Calculated properties

HISS predicts that interstitial Ga near the a-Al2O3/a-InGa3Zn2O8 interface (5.2 Å from interface 2 in a-Al2O3, bonded to 4 O for q = +3 and to 1 O for q = +1) (remark: one site in one model; shallow levels aren't counted) has a q for E_VBM ≤ E_F ≤ E_CBM in a-InGa3Zn2O8 of 3 e.